formula  space group  case  theory  remark  result
monoclinic ZrO₂, space group P21/c, with Ge substituted on 6.25% of the cation sublattice  -  clamped to the polar phase's (001) plane at 0% biaxial strain, in its own lowest orientation, one quasi-random Zr30Ge2O64 cell  r2SCAN  not checked against measurements  average low-frequency dielectric constant at constant strain 20.6; strain-clamped static relative permittivity normal to the film, longest cell axis out of plane and unique twofold axis in plane 17.5; average high-frequency dielectric constant ε_∞ 4.85; smallest principal component of the clamped static dielectric tensor 17.4; intermediate principal static dielectric constant at constant strain 22.0; largest eigenvalue of the static dielectric tensor at fixed strain 22.5
Ge in place of one Al atom 2.9 Å below the Al-terminated NiAl(100) surface  -  -  rev-vdW-DF2  -  vertical offset of Ge above the highest atoms of the clean substrate -2.86 angstrom; Δr(Ge) relative to the lattice site 0.01 angstrom; Ge–Ni nearest-neighbour distance 2.48 angstrom; Ge–Al nearest-neighbour distance 2.90 angstrom; QTAIM charge of Ge -0.07 e; largest host-lattice atomic displacement u_max 0.05 angstrom
gas-phase dissociation ZrCl4(PMe3) → ZrCl4 + PMe3  -  -  PBE0-D3(BJ)//ωB97X-D3(BJ)  not checked against measurements  dissociation energy at 0 K 1.11 eV
a-InGaZnO₄ (cooling rate 3 K/ps)  -  24 Ga atoms, defect-free, quenched sample 4  HSE06 on r2SCAN geometries  such values missed their lab check; a learned potential made the glass  average absolute nuclear quadrupole coupling constant C_Q of ⁷¹Ga across all sites 16.8 MHz; average magnitude of C_Q(⁷¹Ga) for the 17 Ga atoms bonded to 4 O 17.6 MHz; average magnitude of C_Q(⁷¹Ga) for the 7 Ga atoms bonded to 5 O 14.9 MHz
ZrCp(NMe2)3 adsorbed on bare TiN(100)  -  coverage 0.86 per nm², intact  vdW-DF2  the same calculation in r2SCAN+rVV10 missed its lab check  energy of adsorption, negative when adsorption is favorable -1.27 eV
m-hafnium oxide  -  Pd-for-Hf substitution, net spin 0 μB at charge -2 and 1 μB at charge -3  r2SCAN  the host also self-traps holes; such barriers missed their lab check, and real ones can be far lower  classical hole-capture energy barrier from the crossing of the configuration-coordinate curves, initial charge -3 1.61 eV; Marcus-theory energy barrier to hole capture, initial charge -3 1.38 eV
gaseous AlC8H18NO in the saturated vapor over solid Al2(C6H12NO)2(Me)4 (C6H12NO has SMILES CC([O-])=NC(C)(C)C)  -  molecular crystal, space group C2  rev-vdW-DF2  this method missed its lab check on differences between like compounds; melting and decomposition are ignored; this method overstates metal-organics' vapor pressures, on average over tenfold; this functional's sublimation energies depend on the pseudopotentials  molar fraction at a saturation vapour pressure of 1 Torr 1
solid-state GeBr₄  -  molecular crystal, space group Pa-3, 8 formula units per primitive cell  rev-vdW-DF2  this method missed its lab check on differences between like compounds  zero-point energy contribution to the sublimation enthalpy -1.2 kJ mol⁻¹
fragmentation of an isolated SiH(SiH₃)₂ molecule into SiH₃SiH⁻ and SiH₃ upon electron attachment  -  -  r2SCAN-D4//ωB97X-D3(BJ)  not checked against measurements  thermochemical threshold at 0 K 0.86 eV
alpha-quartz silica  P3₂21  Sb-for-Si substitution, net spin 1 μB at charge 0 and 0 μB at charge -1, in a metastable form at charge 0  DD-r2SCAN  such values missed their lab check  E_em for electron capture at q = 0 (vertical, if radiative) 2.99 eV; vertical absorption energy for exciting an electron from the defect at charge -1 to the conduction band 6.18 eV; vertical transition energy for radiative hole capture, initial charge state -1 4.40 eV; E_abs for hole photoemission to the valence band from q = 0 (vertical) 7.59 eV
the aqueous conversion of [Cu(C2H4NO2)2]⁻ (distorted T-shaped, singlet, ligand bound by 2 amine N and 1 carboxyl O) to [Cu(C2H4NO2)2]⁻ (seesaw, singlet, ligand bound by 2 amine N and 2 carboxyl O)  -  ligand, in any protonation state: glycinate  ωB97M-V/SMD//B3LYP-D4 with no outer waters  not checked against measurements  standard Gibbs energy difference (products − reactants) at 25 °C -1.9 kJ mol⁻¹
gas-phase electron-impact dissociative ionization e + SbOCl → SbO⁺ + Cl + 2e  -  -  CCSD(T)//ωB97X-D3(BJ)  not checked against measurements  thermochemical threshold at 0 K 11.36 eV